First-principles data

ωB97M-V/SMD//B3LYP-D4 with no outer waters gives [SiO(OH)3]− in water (tetrahedral, S = 0) a Wiberg bond order from Si to oxo of 1.11, a lowest Wiberg bond order from Si to hydroxide of 0.66 and a highest Wiberg bond order from Si to hydroxide of 0.67.